Task: estimate the r2SCAN+SOC result for Ir8Li3MgGe4 (I4/mmm).
Answer: density of states within about 0.4 eV of the Fermi energy 0.230 states/eV per atom

Task: estimate the DFT-HSE06 result for HgLiFrS2 (I-4m2).
Answer: strong-absorption edge at α = 10 × 10⁴ cm⁻¹ 3.272 eV, R(589 nm) 17.22 %, refractive index at a wavelength of 589 nm 2.419, imaginary part of the refractive index at 589 nm 0.014, refractive index at a wavelength of 193 nm 2.611 and imaginary part of the refractive index at 193 nm 1.056

Q: What does Hartree-Fock give for CdZnSSe (P63mc)?
A: The optical transition energy (median) is 13.47 eV.

Q: What does DFT-r2SCAN give for Al3Hf4 (P6/mmm) (biaxially strained by +4.5% in the (0001) plane, cell otherwise fixed)?
A: The calculated band gap is 0.00 eV.

Q: What does DFT-HSE06 give for Cu3As2O8 (P-1) (remark: not the ground state)?
A: The calculated band gap is 3.34 eV.

Task: estimate the DFT-r2SCAN result for RhNi5MnTa (Pmmm) (uniaxial strain ε = +1.6% along [010]).
Answer: cell parameter a 3.626 Å, b-axis lattice constant 5.218 Å, c 5.162 Å, D_calc 10.75 g/cc, avg. NN distance rNN 2.547 Å and minimum first-shell distance around Mn 2.575 Å

Q: What does DFT-PBEsol give for BiIn (P4/nmm) (under biaxial strain of +0.8% in the (110) plane) (remark: doubtful: it relaxed to a cell whose proportions differ from the given one's by over 8%)?
A: The density of states within about 0.2 eV of the Fermi energy is 0.279 states/eV per atom, the average band velocity magnitude at EF is 6.545 10⁵ m/s, the energy relative to the unstrained structure is 0.804 meV/atom and the half-trace of the in-plane stress tensor (compression negative) is 0.525 GPa.

Task: estimate the PBEsol+D3 result for AsSeBr (P6_3mc).
Answer: C13 17.93 GPa, C33 43.78 GPa, C44 15.61 GPa and ν_VRH 0.261

Task: estimate the PBEsol+DMFT result for Mn2GeCl6 (P-31m).
Answer: calculated band gap 4.06 eV

Q: What does HSE06+D3 give for GeF4 (I-43m)?
A: The calculated lowest direct band-gap energy E_dir is 8.458 eV.

Q: What does DD-r2SCANH give for C4H10Se (P1) (lattice fixed to that of C4H10S)?
A: The calculated lowest direct band-gap energy E_dir is 6.162 eV.

Task: estimate the DFT-HSE06 result for NaHS (Pmc21) (remark: doubtful).
Answer: harmonic average of the effective mass of holes over crystal directions 1.627 m₀

Q: What does rev-vdW-DF2 give for Sn3O4 (P2_1/c) (uniaxial strain ε = -0.75% along [001])?
A: The volume per atom is 16.8 Å^3/atom.

Q: What does rMS-RPBEl give for CuAu2SbS4 (I-42m)?
A: The density of states within about 0.2 eV of the Fermi energy is 0.297 states/eV per atom.

Q: What does DFT-PBEsol give for In2Y6O (Fm-3m)?
A: The ν_VRH is 0.261, the longitudinal acoustic velocity (polycrystalline average) is 4.454 km s⁻¹, the transverse acoustic velocity vT in polycrystalline form is 2.534 km s⁻¹ and the Debye temperature (elastic) is 289.7 K.

Q: What does r2SCAN+rVV10 give for CoHf6S2 (P-62m)?
A: The volume per atom is 17.4 Å^3/atom.